Calculated properties

r²SCAN+rVV10 predicts that Y<sub>4</sub>Ge<sub>2</sub>N (001) (space group I4/mmm) (15.1 Å slab) has a density of states within about 0.2 eV of the Fermi energy of 0.598 states/eV per atom.
r2SCAN meta-GGA predicts that SrRh<sub>2</sub>B<sub>2</sub> (010) (space group Fddd) (7.0 Å slab) has a density of states within about 0.2 eV of the Fermi energy of 0.379 states/eV per atom.